Computed values

DLPNO-CCSD(T)/CBS//B3LYP-D4 plus ωB97M-V/SMD solvation gives the wet-etch step in which aqueous F⁻ breaks the Si-Sn bond of the SiGeSn cluster model SiH2(OH)-SnH3 (with 3 extra water molecules treated explicitly, 1 mol L⁻¹ etchant, direct pathway involving no adduct) (remark: this method missed its lab check) a ΔG(separated reactants → reactant complex) at 25 °C of 25.0 kJ mol⁻¹, a ΔG(TS1) vs. separated reactants (Si-F forms, Si-Sn breaks, 25 °C) of 55.1 kJ mol⁻¹, a G(intermediate) − G(separated reactants) at 25 °C (bond broken, new group on the center) of -11.3 kJ mol⁻¹, a ΔG of TS2 vs. separated reactants (H transfer, 25 °C) of 18.2 kJ mol⁻¹ and a G(product complex) − G(separated reactants) at 25 °C of -47.0 kJ mol⁻¹.
RPBE predicts that MnP-type PdSi in Pnma (remark: not checked against measurements) has a ρλ along the a axis at constant λ of 11.3 ×10⁻¹⁶ Ω m², a ρ₀λ product along b (constant mean free path approximation) of 15.1 ×10⁻¹⁶ Ω m², a ρ₀λ product along c (constant mean free path approximation) of 17.1 ×10⁻¹⁶ Ω m² and a ρλ averaged over directions at constant λ of 14.0 ×10⁻¹⁶ Ω m².